Simulation summary

Calculations on Ti2NbWC3 (Cm) (+2.4% biaxial strain in the (001) plane) with DFT (r2SCAN) yield a longest C bond length in the first coordination shell of 2.234 Å and a (001) out-of-plane strain of -1.372 %.
With r2SCAN+D3(BJ), we obtain for C₆H₆N₂O₂Te (P1̄) (at 1 gigapascals) a longest C bond length in the first coordination shell of 1.461 Å and a ΔV/V of -6.886 %.
With DFT (r2SCAN), we obtain for Ge3Si3C2 (Pm) (+1.5% biaxial strain in the (001) plane) a longest C bond length in the first coordination shell of 1.579 Å and a (001) out-of-plane strain of -1.045 %.
Calculations on phenanthrene (C₁₄H₁₀) (at 1.5 gigapascals) with r2SCAN+D3(BJ) yield a longest C bond length in the first coordination shell of 1.446 Å and a ΔV/V of -9.067 %.
With hybrid DFT (HSE06), we obtain for Si3GeC4 (Amm2) (at 6 GPa) a longest C bond length in the first coordination shell of 1.973 Å and a ΔV/V of -2.712 %.
With rVV10, we obtain for C₁₀H₁₄N₄NiO₁₀ (P1̄) (at 2 gigapascals) a longest C bond length in the first coordination shell of 1.501 Å and a ΔV/V of -9.389 %.
With HSE06+D3, we obtain for C₈H₁₂S₄ (P1̄) (at 1.5 gigapascals) a longest C bond length in the first coordination shell of 1.608 Å and a ΔV/V of -11.58 %.
With HSE06+D3, we obtain for C₂₀H₁₄N₂ (P1̄) (at 3 gigapascals) a longest C bond length in the first coordination shell of 1.425 Å and a ΔV/V of -12.96 %.
With DFT (r2SCAN), we obtain for VTi₅C₆ (C2/m) ((100) biaxial strain, ε = +0.75%) a longest C bond length in the first coordination shell of 2.186 Å and a (100) out-of-plane strain of -0.375 %.
With DFT (PBEsol), we obtain for YCrFeCoC (Pmmm) (-1.5% biaxial strain in the (001) plane) a longest C bond length in the first coordination shell of 2.001 Å and a (001) out-of-plane strain of 0.819 %.
With r2SCAN+D3(BJ), we obtain for C₃S₈ (P1̄) (at 3 gigapascals) a longest C bond length in the first coordination shell of 1.723 Å and a ΔV/V of -13.31 %.
With DFT (r2SCAN), we obtain for Ag₂CO₃ (P2₁/m) ([100] axis strained uniaxially by -1.5%) a longest C bond length in the first coordination shell of 1.302 Å and an avg. transverse strain ε_T of 0.349 %.
With DFT (r2SCAN), we obtain for Sn₄Ge₁₀SiC (P1) ((001) biaxial strain, ε = -2.25%) a longest C bond length in the first coordination shell of 2.254 Å and a (001) out-of-plane strain of 1.604 %.
Calculations on C15H10O2 (P-1) (at 1.5 GPa) with HSE06+D3 yield a longest C bond length in the first coordination shell of 1.477 Å and a ΔV/V of -9.001 %.
Calculations on C4H6N2O4 (P-1) with r2SCAN+D3(BJ) yield a longest C bond length in the first coordination shell of 1.535 Å.
With HSE06+D3, we obtain for CH3Cl (Cmc21) (at 4.5 GPa) a longest C bond length in the first coordination shell of 1.084 Å and a ΔV/V of -23.77 %.